DFT results

According to r²SCAN+rVV10, CsYI4 in C2/c has a theoretical smallest direct gap of 3.45 eV and a bandgap calculated with spin–orbit coupling (SOC) of 3.10 eV.
According to r²SCAN, Ag9ZnAl2 in P4/mmm has a V$_{zz}$ at the Zn nucleus of 0.36 ×10²¹ V/m², an asymmetry parameter η of the Zn EFG tensor of 0.00, an absolute value of eQV_zz/h at the zinc nucleus of 1.07 MHz, a highest Zn NQR frequency of 0.322 MHz, a V$_{zz}$ at the Al nucleus of -0.05 ×10²¹ V/m² and an asymmetry parameter η of the Al EFG tensor of 0.00.
At the r²SCAN level, Ba3 Ga4 Zn1 in No. 59 shows a real permittivity ε′ at 633 nm of 5.7 and an ε$_2$ at 633 nm of 19.
According to r²SCAN, Rb2HfSi2O7 in P21/m has a theoretical smallest direct gap of 5.48 eV and a bandgap calculated with spin–orbit coupling (SOC) of 5.47 eV.